| formula | space group | system | functional | remark | result |
|---|---|---|---|---|---|
| Cu5Si2S7 | Cc, no. 9 | neutral vacancy on the sulfur sublattice, 4a position, fractional coordinates 0.04, 0.33, 0.8, sulfur-rich environment | DFT-r2SCAN | - | ΔEf 2.40 eV |
| CuNiCr2O8 | C2/m, no. 12 | (1 0 0) surface plane, O-terminated, with O and Cr beneath, from the bulk band edges | r2SCAN+U | - | EA 7.11 eV |
| CH5B9Br5Cs | P4/nmm, no. 129 | (0 0 1) surface plane, terminated by a half-occupied layer of Cs, with Br beneath, from the bulk band edges | DFT-HSE06 | - | IP 5.70 eV |
| HgCd3Se4 | P-43m, no. 215 | interstitial selenium | r2SCAN+rVV10 with HSE06 band edges | - | zero-phonon line (ZPL) for electron capture at q = +1 0.76 eV; relaxation energy for electron capture in charge state +1 0.26 eV; average phonon energy ⟨ħω⟩ for electron trapping at a defect of charge +1 20 meV; lower-bound estimate of the Huang–Rhys parameter S for electron trapping in charge state +1 13.2; classical barrier for electron capture by multiphonon emission at a center of charge +1 0.23 eV; luminescence band maximum for radiative capture of an electron by the defect with charge +1 0.49 eV |
| shannonite (Pb2O(CO3)) | - | neutral vacancy on the carbon sublattice, C-rich | DFT-r2SCAN | - | ΔM_net 0.0 μB |
| molybdenite (MoS2) | P63/mmc, no. 194 | defect pair of a substitutional oxygen impurity at the sulfur site and a substitutional chlorine impurity at the sulfur site | DFT-r2SCAN | - | (+1/0) defect level above the top of the valence band 0.63 eV |
| PuBr3 | C2/m | - | DFT-HSE06 | - | calculated monolayer band gap 2.90 eV |
| Pd5ZnSe | P4/mmm, no. 123 | (1 0 1) surface plane, Pd-terminated, with Pd and Pd beneath and, on the other side, Pd-terminated, with Pd and ZnSe beneath | DFT-r2SCAN | - | mean E_surf 1.27 J m⁻²; directionally averaged mean tensile surface stress f 1.0 N/m |
| Al4Sb3As | P-43m, no. 215 | (2 1 0) surface plane, terminated by a half-occupied layer of SbAs, with Al beneath | r2SCAN+rVV10 | - | E_surf 1.07 J m⁻² |
| wurtzite-stannite Cu2HgGeS4 | - | self-localized hole | DFT-r2SCAN | no self-trapped carrier was found | self-trapping energy 0.00 eV |
| Ni3Pt | P4/mmm, no. 123 | (1 0 0) surface plane, terminated by a half-occupied layer of Ni, with NiPt beneath | DFT-r2SCAN | - | tensile surface stress τ averaged over in-plane directions 1.0 N/m |
| Ti6ZnBi | Pm-3, no. 200 | (1 1 1) surface plane, terminated by 3 Ti, with Bi beneath | DFT-r2SCAN | - | work function φ 3.57 eV |